Compound  Case  Functional  Remark  Result
a-In–Ga–Zn–O with cation ratio In:Ga:Zn = 4:2:3  Ga atom (bonded to 5 O; 3.57 Å from the defect) at an O vacancy (charge +2; the missing O was bonded to 2 In and 1 Ga; nearest metals In at 2.3 Å, In at 2.3 Å, Ga at 2.4 Å, Zn at 2.6 Å and Zn at 3.4 Å)  r2SCAN meta-GGA  not checked against measurements; a learned potential made the glass; without the cell's charged background, about 0.2 eV higher per unit of positive charge; with the core hole its sign may differ  initial-state Ga 1s binding-energy shift (relative to its element's mean in the defect-free film) 0.14 eV; initial-state Ga 1s binding-energy shift (relative to the same atom without the defect) -0.17 eV
InGaZnO4 in the amorphous phase  Ga atom (bonded to 4 O; 3.88 Å from the defect) at an O vacancy holding one H (charge -1; as H on metal; the missing O was bonded to 3 In and 1 Zn; nearest metals Zn at 1.5 Å, Zn at 1.7 Å, Zn at 1.8 Å, Zn at 2.4 Å and Zn at 3.2 Å)  r2SCAN meta-GGA  not checked against measurements; a learned potential made the glass; metals trap two of the electrons, and in HSE06 such forms are almost never as stable as charge +1; includes a lasting rearrangement of the glass; without the cell's charged background, about 0.2 eV higher per unit of positive charge; with the core hole its sign may differ  initial-state Ga 1s binding-energy shift (relative to its element's mean in the defect-free film) 0.03 eV; initial-state Ga 1s binding-energy shift (relative to the same atom without the defect) 0.05 eV
a-In–Ga–Zn–O with cation ratio In:Ga:Zn = 5:1:3  Ga atom (bonded to 4 O; 3.21 Å from the defect) at interstitial H (charge -1; as H on metal; nearest metals Zn at 1.7 Å, In at 1.8 Å, Zn at 2.6 Å, Zn at 3.1 Å and Ga at 3.2 Å)  r2SCAN meta-GGA  not checked against measurements; a learned potential made the glass; usually not the lowest form at this charge; without the cell's charged background, about 0.2 eV higher per unit of positive charge; with the core hole its sign may differ  initial-state Ga 1s binding-energy shift (relative to its element's mean in the defect-free film) 0.02 eV; initial-state Ga 1s binding-energy shift (relative to the same atom without the defect) 0.02 eV
non-crystalline In-Ga oxide of metal composition In:Ga = 1:1  Ga atom (bonded to 4 O; 4.00 Å from the defect) at an O vacancy holding two H (charge 0; as two H on metals; the missing O was bonded to 2 In and 1 Ga; nearest metals Ga at 1.9 Å, In at 2.1 Å, In at 2.2 Å, Ga at 3.6 Å and In at 3.7 Å)  r2SCAN meta-GGA  not checked against measurements; a learned potential made the glass; with the core hole its sign may differ  initial-state Ga 1s binding-energy shift (relative to its element's mean in the defect-free film) -0.08 eV; initial-state Ga 1s binding-energy shift (relative to the same atom without the defect) 0.14 eV
a-In–Ga–Zn–O with cation ratio In:Ga:Zn = 2:2:1  Ga atom (bonded to 5 O; 3.36 Å from the defect) at interstitial H (charge -1; as H on metal; nearest metals Zn at 1.6 Å, In at 1.9 Å, In at 3.0 Å, Zn at 3.3 Å and Zn at 3.3 Å)  r2SCAN meta-GGA  not checked against measurements; a learned potential made the glass; usually not the lowest form at this charge; includes a lasting rearrangement of the glass; without the cell's charged background, about 0.2 eV higher per unit of positive charge; with the core hole its sign may differ  initial-state Ga 1s binding-energy shift (relative to its element's mean in the defect-free film) 0.27 eV; initial-state Ga 1s binding-energy shift (relative to the same atom without the defect) 0.06 eV
a-In–Ga–Zn–O with cation ratio In:Ga:Zn = 2:1:2  Ga atom (bonded to 4 O; 3.52 Å from the defect) at interstitial H (charge -1; as a hydroxyl; nearest metals Ga at 2.5 Å, Ga at 2.6 Å, Zn at 2.7 Å, Zn at 2.7 Å and Zn at 3.0 Å)  r2SCAN meta-GGA  not checked against measurements; a learned potential made the glass; it may ionize in a larger cell; metals trap two of the electrons, and in HSE06 such forms are almost never as stable as charge +1; includes a lasting rearrangement of the glass; without the cell's charged background, about 0.2 eV higher per unit of positive charge; with the core hole its sign may differ  initial-state Ga 1s binding-energy shift (relative to its element's mean in the defect-free film) 0.18 eV; initial-state Ga 1s binding-energy shift (relative to the same atom without the defect) 0.12 eV
a-In–Ga–Zn–O with cation ratio In:Ga:Zn = 1:1:4  Ga atom (bonded to 4 O and 1 H; to 5 O without the defect; 1.85 Å from the defect) at an O vacancy holding one H (charge -1; as H on metal; the missing O was bonded to 1 In, 1 Ga and 2 Zn; nearest metals Zn at 1.6 Å, In at 1.6 Å, Zn at 2.1 Å, Zn at 2.4 Å and Ga at 2.9 Å)  r2SCAN meta-GGA  not checked against measurements; a learned potential made the glass; it may ionize in a larger cell; metals trap two of the electrons, and in HSE06 such forms are almost never as stable as charge +1; without the cell's charged background, about 0.2 eV higher per unit of positive charge; with the core hole its sign may differ  initial-state Ga 1s binding-energy shift (relative to its element's mean in the defect-free film) -0.07 eV; initial-state Ga 1s binding-energy shift (relative to the same atom without the defect) 0.07 eV
amorphous In-Ga oxide (In:Ga = 2:1)  Ga atom (bonded to 5 O; 2.49 Å from the defect) at interstitial H (charge +1; as a hydroxyl; nearest metals Ga at 2.5 Å, Ga at 2.6 Å, In at 2.7 Å, In at 2.8 Å and In at 2.9 Å)  r2SCAN meta-GGA  not checked against measurements; a learned potential made the glass; without the cell's charged background, about 0.2 eV higher per unit of positive charge; with the core hole its sign may differ  initial-state Ga 1s binding-energy shift (relative to its element's mean in the defect-free film) 0.07 eV; initial-state Ga 1s binding-energy shift (relative to the same atom without the defect) 0.16 eV
amorphous In-Ga oxide (In:Ga = 1:5)  Ga atom (neighbours O at 1.88, 1.90, 1.98 and 2.01 Å; H at 1.67 Å; nearest metal Ga at 2.95 Å; 1.67 Å from the defect) at an O vacancy holding one H (charge -1; as H on metal; the missing O was bonded to 1 In and 3 Ga; nearest metals Ga at 1.5 Å, Ga at 2.1 Å, Ga at 2.1 Å, In at 2.3 Å and In at 3.5 Å)  r2SCAN meta-GGA  not checked against measurements; a learned potential made the glass; metals trap two of the electrons, and in HSE06 such forms are almost never as stable as charge +1; without the cell's charged background, about 0.2 eV higher per unit of positive charge; with the core hole its sign may differ  initial-state Ga 1s binding-energy shift (relative to its element's mean in the defect-free film) -0.07 eV; initial-state Ga 1s binding-energy shift (relative to the same atom without the defect) -0.20 eV
a-In–Ga–Zn–O with cation ratio In:Ga:Zn = 2:1:1  Ga atom (bonded to 4 O; 3.74 Å from the defect) at interstitial H (charge -1; as H on metal; nearest metals Zn at 1.6 Å, In at 1.8 Å, In at 3.2 Å, In at 3.4 Å and Ga at 3.5 Å)  r2SCAN meta-GGA  not checked against measurements; a learned potential made the glass; usually not the lowest form at this charge; includes a lasting rearrangement of the glass; without the cell's charged background, about 0.2 eV higher per unit of positive charge; with the core hole its sign may differ  initial-state Ga 1s binding-energy shift (relative to its element's mean in the defect-free film) -0.37 eV; initial-state Ga 1s binding-energy shift (relative to the same atom without the defect) -0.15 eV
amorphous In-Ga-Zn oxide (In:Ga:Zn = 3:2:1)  Ga atom (bonded to 5 O; 2.71 Å from the defect) at an O vacancy holding two H (charge 0; as two H on metals; the missing O was bonded to 2 In and 1 Zn; nearest metals In at 2.0 Å, Zn at 2.3 Å, In at 2.4 Å, Ga at 2.8 Å and Ga at 3.4 Å)  r2SCAN meta-GGA  not checked against measurements; a learned potential made the glass; with the core hole its sign may differ  initial-state Ga 1s binding-energy shift (relative to its element's mean in the defect-free film) -0.09 eV; initial-state Ga 1s binding-energy shift (relative to the same atom without the defect) 0.06 eV
a-In–Ga–Zn–O with cation ratio In:Ga:Zn = 3:1:1  Ga atom (bonded to 5 O; to 4 O without the defect; 3.87 Å from the defect) at interstitial H (charge -1; as a hydroxyl; nearest metals In at 2.5 Å, In at 2.6 Å, In at 2.7 Å, Zn at 2.8 Å and In at 2.8 Å)  r2SCAN meta-GGA  not checked against measurements; a learned potential made the glass; metals trap two of the electrons, and in HSE06 such forms are almost never as stable as charge +1; includes a lasting rearrangement of the glass; without the cell's charged background, about 0.2 eV higher per unit of positive charge; with the core hole its sign may differ  initial-state Ga 1s binding-energy shift (relative to its element's mean in the defect-free film) -0.09 eV; initial-state Ga 1s binding-energy shift (relative to the same atom without the defect) -0.21 eV
a-In–Ga–Zn–O with cation ratio In:Ga:Zn = 1:3:2  Ga atom (bonded to 4 O; 2.64 Å from the defect) at interstitial H (charge -1; as a hydroxyl; nearest metals Ga at 2.5 Å, Zn at 2.5 Å, Ga at 2.6 Å, In at 3.0 Å and Zn at 3.4 Å)  r2SCAN meta-GGA  not checked against measurements; a learned potential made the glass; metals trap two of the electrons, and in HSE06 such forms are almost never as stable as charge +1; without the cell's charged background, about 0.2 eV higher per unit of positive charge; with the core hole its sign may differ  initial-state Ga 1s binding-energy shift (relative to its element's mean in the defect-free film) 0.03 eV; initial-state Ga 1s binding-energy shift (relative to the same atom without the defect) 0.08 eV
amorphous In-Ga-Zn oxide (In:Ga:Zn = 1:2:1)  Ga atom (bonded to 5 O; 3.88 Å from the defect) at an O vacancy (charge +2; the missing O was bonded to 3 Ga; nearest metals Ga at 2.5 Å, Ga at 2.6 Å, Ga at 2.8 Å, Zn at 3.5 Å and Ga at 3.6 Å)  r2SCAN meta-GGA  not checked against measurements; a learned potential made the glass; includes a lasting rearrangement of the glass; without the cell's charged background, about 0.2 eV higher per unit of positive charge; with the core hole its sign may differ  initial-state Ga 1s binding-energy shift (relative to its element's mean in the defect-free film) 0.28 eV; initial-state Ga 1s binding-energy shift (relative to the same atom without the defect) 0.05 eV
a-In–Ga–Zn–O with cation ratio In:Ga:Zn = 2:3:1  Ga atom (neighbours O at 1.96, 1.97, 2.00 and 2.04 Å; H at 1.63 and 1.78 Å; nearest metal Ga at 2.93 Å; 1.63 Å from the defect) at an O vacancy holding two H (charge 0; as two H on metals; the missing O was bonded to 1 In and 2 Ga; nearest metals Ga at 1.8 Å, In at 2.1 Å, Ga at 2.5 Å, Zn at 3.3 Å and Ga at 3.4 Å)  r2SCAN meta-GGA  not checked against measurements; a learned potential made the glass; with the core hole its sign may differ  initial-state Ga 1s binding-energy shift (relative to its element's mean in the defect-free film) -0.28 eV; initial-state Ga 1s binding-energy shift (relative to the same atom without the defect) 0.19 eV
Ga2O3 in the amorphous phase  Ga atom (bonded to 4 O; 2.85 Å from the defect) at an O vacancy holding two H (charge 0; as two H on metals; the missing O was bonded to 4 Ga; nearest metals Ga at 1.8 Å, Ga at 2.1 Å, Ga at 2.2 Å, Ga at 2.3 Å and Ga at 3.2 Å)  r2SCAN meta-GGA  not checked against measurements; a learned potential made the glass; with the core hole its sign may differ  initial-state Ga 1s binding-energy shift (relative to its element's mean in the defect-free film) -0.47 eV; initial-state Ga 1s binding-energy shift (relative to the same atom without the defect) -0.18 eV
non-crystalline Ga-Zn oxide of metal composition Ga:Zn = 5:1  Ga atom (bonded to 4 O; 3.04 Å from the defect) at an O vacancy holding one H (charge +1; as H on metal; the missing O was bonded to 3 Ga; nearest metals Ga at 1.7 Å, Ga at 1.8 Å, Ga at 2.2 Å, Ga at 3.5 Å and Ga at 3.5 Å)  r2SCAN meta-GGA  not checked against measurements; a learned potential made the glass; without the cell's charged background, about 0.2 eV higher per unit of positive charge; with the core hole its sign may differ  initial-state Ga 1s binding-energy shift (relative to its element's mean in the defect-free film) -0.63 eV; initial-state Ga 1s binding-energy shift (relative to the same atom without the defect) 0.32 eV
a-In–Ga–Zn–O with cation ratio In:Ga:Zn = 1:1:2  Ga atom (neighbours O at 1.93, 1.95, 1.98, 1.98 and 1.99 Å; nearest metal Zn at 2.81 Å), melt-quench model no. 6, without defects  r2SCAN meta-GGA  not checked against measurements; a learned potential made the glass  initial-state Ga 1s binding-energy shift (relative to its element's mean in the defect-free film) 0.14 eV
amorphous Ga-Zn oxide (Ga:Zn = 1:1)  Ga atom (bonded to 4 O; to 5 O without the defect; 2.12 Å from the defect) at an O vacancy (charge +2; the missing O was bonded to 1 Ga and 3 Zn; nearest metals Ga at 2.1 Å, Zn at 2.2 Å, Zn at 2.2 Å, Zn at 2.2 Å and Ga at 3.0 Å)  r2SCAN meta-GGA  not checked against measurements; a learned potential made the glass; includes a lasting rearrangement of the glass; without the cell's charged background, about 0.2 eV higher per unit of positive charge; with the core hole its sign may differ  initial-state Ga 1s binding-energy shift (relative to its element's mean in the defect-free film) 0.33 eV; initial-state Ga 1s binding-energy shift (relative to the same atom without the defect) 0.24 eV
non-crystalline In-Ga oxide of metal composition In:Ga = 3:1  Ga atom (bonded to 4 O; 2.40 Å from the defect) at an O vacancy (charge +2; the missing O was bonded to 2 In and 1 Ga; nearest metals In at 2.1 Å, Ga at 2.4 Å, In at 2.8 Å, In at 3.1 Å and In at 3.5 Å)  r2SCAN meta-GGA  not checked against measurements; a learned potential made the glass; includes a lasting rearrangement of the glass; without the cell's charged background, about 0.2 eV higher per unit of positive charge; with the core hole its sign may differ  initial-state Ga 1s binding-energy shift (relative to its element's mean in the defect-free film) 0.21 eV; initial-state Ga 1s binding-energy shift (relative to the same atom without the defect) -0.06 eV
a-In–Ga–Zn–O with cation ratio In:Ga:Zn = 1:3:6  Ga atom (bonded to 4 O; 3.20 Å from the defect) at an O vacancy (charge 0; the missing O was bonded to 1 In, 2 Ga and 1 Zn; nearest metals Ga at 1.7 Å, Ga at 1.7 Å, Zn at 1.8 Å, In at 2.7 Å and Ga at 3.2 Å)  r2SCAN meta-GGA  not checked against measurements; a learned potential made the glass; with the core hole its sign may differ  initial-state Ga 1s binding-energy shift (relative to its element's mean in the defect-free film) 0.29 eV; initial-state Ga 1s binding-energy shift (relative to the same atom without the defect) -0.03 eV